Simulation summary

| Formula | Symmetry | Functional | Remark | ΔE_mix vs. Cmcm SrYAgSSe2 and Cmcm SrScAgSSe2 [meV per atom] |
|---|---|---|---|---|
| Sr2YScAg2S2Se4 | C2/m | LAK | doubtful: it includes the strain energy of another functional's geometry | 1.654 |